First-principles data

With RPBE, we obtain for the Σ9 (771)/(-5-57)[1-10] asymmetric tilt grain boundary in fcc Al (remark: not checked against measurements) a work of separation of 1.26 J/m².
With r2SCAN ΔSCF, we obtain for an O atom (bonded to 2 Ti at 1.92 to 2.09 Å and 1 Zr at 2.03 Å; 2.5 Å from the defect's centre; 1.8 Å into the amorphous ZrO2 from the electrode's outer plane) at interstitial O (1.7 Å into the amorphous ZrO2 from the electrode's outer plane) in a stack of TiN(001)/a-ZrO2/TiN(001) (+5.2 O/nm²) (remark: atoms' shifts narrowly missed their lab check; one small model of the interface; includes a wider rearrangement of the stack; atoms move off their sites) a core-level O 1s binding-energy shift (relative to the same atom without the defect) of -0.54 eV.
With HSE06, we obtain for Fe on Al's site in wurtzite AlN in P63mc (in its lowest form at each charge) (remark: not checked against measurements) a relaxation volume (charge 0) of 2.7 Å³, a slope of the formation energy with tensile biaxial strain in the (001) plane (charge 0) of -56 meV/% and a slope of the formation energy with tensile strain under uniaxial stress along [100] (charge 0) of -20 meV/%.
Calculations on a Zn atom (neighbours O at 1.95, 1.98 and 2.11 Å; nearest metal Zn at 2.73 Å; 2.84 Å from the defect) with the most spin in its sphere at an O vacancy holding one H (charge 0; as H on metal; the missing O was bonded to 1 Ga and 2 Zn; nearest metals Ga at 1.8 Å, Zn at 2.1 Å, Zn at 2.7 Å, Zn at 2.8 Å and Zn at 3.7 Å) in amorphous In-Ga-Zn-O (In:Ga:Zn = 1:1:2) with HSE06 on r2SCAN geometries (remark: not checked against measurements; a learned potential made the glass; it may ionize in a larger cell; the isotropic part lacks core polarization; this form is never the stable one in HSE06) yield an isotropic ⁶⁷Zn hyperfine coupling of 450 MHz, a principal ⁶⁷Zn hyperfine value (smallest in size) of 441 MHz, a principal ⁶⁷Zn hyperfine value (middle in size) of 442 MHz and a principal ⁶⁷Zn hyperfine value (largest in size) of 469 MHz.
Calculations on the gas-phase dissociation SnMe(OH)2 → SnMe(OH) + OH with CCSD(T)//ωB97X-D3(BJ) (remark: not checked against measurements) yield a bond dissociation energy at 0 K of 2.41 eV.
With ωB97M-V//ωB97X-D3(BJ), we obtain for the gas-phase dissociative electron attachment e⁻ + Ni(EtCp)F → NiF⁻ + EtCp (remark: not checked against measurements; a ground state's spin is unsure; an electronic state is unsure) a thermochemical threshold energy at 0 K of 2.08 eV.
Calculations on the gas-phase dissociative electron attachment e⁻ + MoO2MeCl → MoO2Cl⁻ + CH3 with B2GP-PLYP-D3(BJ)//ωB97X-D3(BJ) (remark: not checked against measurements; a ground state's spin is unsure) yield a thermochemical threshold energy at 0 K of 0.76 eV.
Calculations on an adlayer of TiCp on Si-terminated C49-TiSi2(021) (axes a < c < b) (cell cross-section 1.9 nm^2) with optB88-vdW//rev-vdW-DF2 (remark: not checked against measurements) yield a mean formation energy per adsorbate (3.7 per nm², against Ti(s), CH4(g) and H2(g)) of 3.50 eV and a mean formation energy per adsorbate (4.2 per nm², against Ti(s), CH4(g) and H2(g)) of 3.72 eV.
With one-shot HSE06 on r2SCAN+rVV10 orbitals and geometries, we obtain for a freestanding (100)-oriented antipolar Pbca ZrO2 thin film with a thickness of 6 cation layers (clean slab, indexed to a 10.1 × 5.3 × 5.1 Å bulk cell) (remark: not checked against measurements; the k-mesh can miss a band edge) an electron affinity (from the bulk band edge, mean of both faces) of 2.95 eV.
Calculations on NH2NH adsorbed on Mo(110) with an Cl precoverage of 8.9 nm⁻² (cell cross-section 1.12 nm^2) with r2SCAN+rVV10//rev-vdW-DF2 (remark: the same calculation in rev-vdW-DF2 missed its lab check on clean surfaces; the layer rearranges into a higher form than its reference, and a lower one may exist) yield a formation energy (against NH3(g) and H2(g)) of 1.19 eV and a change in adsorption energy from the clean surface (positive if weaker) of 1.54 eV.
With LAK + Boltzmann transport with a constant mean free path, we obtain for Hf2Si in I4/mcm, no. 140 (DFT-r2SCAN optimised crystal structure) (remark: not checked against measurements) a transverse orbital magnetoresistance Δρ/ρ (averaged over three axes, with field times mean free path at 100 T nm) of 2.6 %, a transverse orbital magnetoresistance Δρ/ρ (averaged over three axes, with field times mean free path at 1000 T nm) of 64 %, a longitudinal orbital magnetoresistance Δρ/ρ (averaged over three axes, with field times mean free path at 100 T nm) of 1.1 % and a longitudinal orbital magnetoresistance Δρ/ρ (averaged over three axes, with field times mean free path at 1000 T nm) of 17 %.
Calculations on the oxidative attack of H2O2 on the Ge–Si bond of the Ge(SiH3)(OH)2–SiH3 cluster model of SiGe in water (1 further explicit water, etchant at 1 mol/L, multistep oxidation) with ωB97M-V/C-PCM//B3LYP-D4 (remark: this method missed its lab check; the change with temperature is unreliable; ωB97M-V's barriers for Ge and SiGe are far above those from measured etch rates) yield a log10 of the Eyring rate per bond in s⁻¹ (80 °C, 1 mol/L of etchant) of -3.1.